Relaxed structures from a DFT study of these cases:
- an N dangling bond (backed by two Ga and one Al) with added H near the interface of Si3N4 on the polar faces of Al0.25Ga0.75N
- an N dangling bond (backed by two Ga and one Al) near the interface of Si3N4 on the polar faces of Al0.25Ga0.75N

They can include metastable forms and reference structures, such as a clean host or a free molecule. Learned potentials proposed many of the starting structures, and made any amorphous part.

A periodic cell (Al20Ga55H21N146Si50), relaxed in r2SCAN:
292
Lattice="11.4786 0 0 -0.4415 11.4701 0 -0.3003 -0.2072 23.7841" pbc="T T T"
N 10.199 1.209 0.504
N 0.043 6.623 0.538
N 7.526 10.416 0.631
N 9.17 4.401 0.69
N 6.992 1.99 0.784
N 3.826 2.718 0.838
N 0.755 3.523 0.842
N 6.088 5.021 0.776
N 2.116 8.889 0.83
N 10.576 9.674 0.807
N 4.269 11.074 0.771
N 1.637 0.418 0.937
N 3.109 5.807 0.948
N 8.322 7.344 0.93
N 5.24 8.024 0.896
Ga 8.738 2.501 1.24
Ga 6.593 0.24 1.29
Ga 10.148 7.849 1.327
Al 9.243 10.956 1.27
Al 0.408 1.681 1.363
Ga 5.685 3.179 1.4
Ga 10.947 4.867 1.4
Ga 1.787 7.039 1.373
Ga 7.027 8.677 1.421
Al 0.842 10.19 1.411
Ga 3.352 0.906 1.455
Ga 2.576 4.101 1.462
Ga 7.834 5.565 1.453
Al 4.768 6.248 1.48
Ga 3.888 9.315 1.484
N 8.792 2.514 3.247
N 9.216 10.928 3.187
N 6.543 0.18 3.273
N 0.362 1.751 3.273
N 10.964 4.843 3.312
N 10.109 7.842 3.286
N 0.863 10.077 3.318
N 3.492 0.955 3.388
N 5.66 3.314 3.356
N 2.575 4.056 3.408
N 7.822 5.542 3.373
N 4.826 6.319 3.383
N 1.735 7.109 3.369
N 6.948 8.631 3.355
N 3.895 9.313 3.401
Ga 1.686 0.442 3.926
Ga 10.093 1.234 3.922
Ga 6.997 1.99 3.889
Al 3.04 5.828 3.932
Ga 8.323 7.353 3.938
Ga 10.544 9.649 3.913
Ga 7.452 10.428 3.934
Ga 3.903 2.755 3.991
Ga 0.803 3.517 3.968
Ga 9.2 4.284 3.951
Al 6.091 5.046 3.979
Ga -0.034 6.607 3.99
Al 5.229 8.081 3.981
Al 2.136 8.853 3.99
Ga 4.364 11.139 3.995
N 1.694 0.459 5.892
N 10.096 1.224 5.877
N 6.985 1.947 5.872
N 3.894 2.751 5.93
N 0.774 3.544 5.921
N 9.252 4.3 5.899
N 6.106 5.039 5.86
N 2.997 5.845 5.852
N -0.032 6.559 5.94
N 8.329 7.367 5.883
N 5.2 8.132 5.865
N 2.166 8.852 5.89
N 10.534 9.655 5.866
N 7.422 10.454 5.89
N 4.377 11.129 5.954
Al 6.55 0.21 6.516
Ga 8.757 2.495 6.497
Ga 5.673 3.252 6.525
Ga 2.569 4.051 6.526
Al 10.981 4.802 6.522
Ga 7.874 5.563 6.487
Ga 4.777 6.324 6.509
Al 1.72 7.097 6.492
Ga 10.107 7.876 6.517
Ga 6.978 8.646 6.493
Al 3.899 9.367 6.506
Ga 0.83 10.144 6.544
Ga 9.208 10.916 6.529
Ga 3.459 0.96 6.553
Ga 0.382 1.737 6.554
N 6.537 0.217 8.421
N 8.755 2.504 8.443
N 10.991 4.794 8.417
N 7.826 5.56 8.424
N 1.724 7.1 8.38
N 6.944 8.63 8.437
N 3.923 9.332 8.399
N 3.424 1.001 8.518
N 0.415 1.703 8.524
N 5.632 3.285 8.485
N 2.611 4.009 8.485
N 4.827 6.321 8.469
N 10.103 7.914 8.461
N 0.844 10.193 8.516
N 9.209 10.917 8.483
Ga 9.196 4.314 9.024
Al 6.106 5.036 9.044
Ga -0.042 6.608 9.025
Ga 8.313 7.364 9.011
Al 5.221 8.095 9.024
Ga 10.084 1.238 9.105
Ga 6.98 1.999 9.088
Al 3.899 2.758 9.099
Ga 0.84 3.52 9.133
Ga 3.021 5.819 9.09
Ga 2.155 8.861 9.109
Ga 7.426 10.411 9.079
Ga 4.311 11.136 9.061
Al 1.717 0.456 9.163
Ga 10.556 9.695 9.184
N 9.19 4.319 10.948
N 6.125 5.008 10.94
N -0.021 6.65 10.948
N 8.34 7.388 10.92
N 5.208 8.095 10.912
N 3.9 2.77 11
N 2.963 5.849 11.038
N 7.427 10.417 11.041
N 4.263 11.054 11.002
N 1.684 0.459 11.088
N 10.065 1.301 11.05
N 7.036 1.985 11.06
N 0.815 3.501 11.133
N 2.178 8.812 11.078
N 10.555 9.76 11.204
Ga 10.963 4.874 11.528
Ga 6.463 0.173 11.593
Al 8.783 2.586 11.578
Ga 5.667 3.236 11.629
Ga 7.857 5.628 11.583
Ga 4.782 6.281 11.559
Ga 10.094 7.907 11.605
Ga 6.98 8.602 11.564
Al 3.926 9.274 11.607
Ga 3.472 0.973 11.708
Al 0.349 1.712 11.652
Al 1.666 7.077 11.679
Ga 2.601 4.064 11.784
Ga 9.127 11.031 11.755
Ga 0.94 10.123 11.867
H 0.225 1.512 13.229
H 3.706 1.126 13.285
N 6.091 0.018 13.426
N 8.936 2.955 13.385
N 10.787 5.214 13.456
N 8.069 5.784 13.499
N 5.005 6.126 13.457
N 9.984 7.831 13.498
N 6.974 8.298 13.452
N 1.387 7.162 13.552
N 4.053 8.706 13.558
N 5.569 3.153 13.727
N 2.945 4.292 13.659
N 9.015 0.005 13.805
N 1.566 9.841 13.817
H 6.542 3.405 13.942
H -0.022 4.547 13.874
Si 9.14 4.577 13.935
Si 8.387 7.431 14.015
H 4.254 9.641 13.951
Si -0.222 6.856 14.123
Si 5.486 7.635 14.053
Si 4.549 4.672 14.213
H 0.441 2.662 14.3
Si 2.378 8.355 14.319
H 9.316 10.98 14.357
Si 5.605 1.354 14.453
Si 6.952 11.188 14.494
Si 8.834 1.731 14.566
N 0.546 3.401 15.008
Si 2.165 3.917 15.125
Si 0.886 10.61 15.113
N 7.257 1.395 15.15
N 1.52 0.813 15.38
N 10.66 10.657 15.536
N 9.193 4.331 15.604
N 3.363 2.755 15.709
N 8.455 7.873 15.722
N 4.654 0.478 15.774
N 10.09 1.849 15.769
N 5.685 7.675 15.766
N 6.582 10.19 15.804
N 4.699 4.855 15.945
N -0.396 6.813 15.879
Si 10.61 3.472 16.03
N 2.805 8.063 16.01
Si -0.107 0.818 16.134
Si 3.019 1.192 16.142
H 9.03 5.126 16.208
N 1.936 5.271 16.256
Si 7.033 8.604 16.329
Si 4.534 3.363 16.839
Si 9.79 7.603 16.765
Si 4.367 7.946 16.761
N 1.267 10.025 16.754
Si 5.264 10.879 16.791
H 6.416 2.076 16.93
Si 0.483 5.771 17.017
Si 3.434 5.413 17.056
Si -0.382 10.209 17.16
N 4.233 9.593 17.404
N 11.06 4.229 17.471
Si 2.497 9.176 17.456
N 5.691 2.384 17.585
H 6.799 6.048 17.681
N 2.593 1.364 17.792
N 10.274 8.939 17.816
N -0.148 0.33 17.86
N 9.383 6.458 17.962
N 4.043 6.718 17.96
N 7.084 8.769 18.042
N 6.83 0.13 18.055
N 3.49 4.022 18.055
H 2.014 0.638 18.186
H 8.767 2.15 18.428
N 0.579 6.77 18.456
Si 7.904 6.008 18.65
Si 2.666 2.751 18.788
Si 7.31 10.357 18.818
Si 10.044 3.91 18.908
Si 5.915 1.301 19.019
N 9.629 2.224 18.965
N 8.341 4.443 19.196
N 2.088 8.865 19.194
Si 10.361 0.713 19.264
Si 10.541 6.541 19.254
N 8.948 10.712 19.377
Si 10.067 9.32 19.518
Si 6.495 8.154 19.636
Si 4.263 6.291 19.684
N 1.295 3.05 19.815
Si 1.59 7.281 19.797
N 4.981 -0.045 19.861
N 10.916 4.994 19.938
N 3.804 2.319 19.98
N 5.411 4.913 20.028
N 2.547 5.872 20.129
N 7.469 6.845 20.116
N 6.394 2.494 20.236
N 9.85 7.798 20.213
N 4.869 7.918 20.16
N 6.587 9.76 20.241
Si 7.102 4.063 20.3
N 2.127 0.334 20.355
Si 1.683 10.077 20.429
Si 1.116 4.67 20.465
N -0.059 9.909 20.464
Si 3.751 0.764 20.646
Si 4.889 3.383 20.617
Si 4.822 9.761 20.601
Si 1.114 1.622 20.894
N 10.982 0.978 20.979
H -0.408 10.741 20.962
H 8.673 -0.1 21.056
Si 8.645 7.327 21.355
N 0.683 7.376 21.416
H 0.136 8.236 21.379
N 3.096 9.881 21.535
N 7.342 4.329 22.043
N 8.587 0.071 22.062
N 0.775 4.832 22.184
N 9.547 5.998 22.217
N 4.047 0.956 22.331
N 4.5 3.652 22.276
N 8.064 8.56 22.323
Si 9.827 1.238 22.442
N 1.662 2.305 22.391
N 10.112 3.027 22.405
H 5.461 6.139 22.406
N 5.428 10.031 22.366
Si -0.173 6.236 22.5
Si 7.313 10.047 22.583
Si 8.954 4.388 22.699
Si 5.763 4.748 22.808
H 5.248 9.112 22.777
Si 3.875 10.842 22.821
Si 3.405 2.434 22.903
Si 0.367 3.356 22.9
H 1.876 8.653 23.592
H 10.262 9.438 23.567
H 7.99 7.311 23.694
H 4.878 7.667 23.67
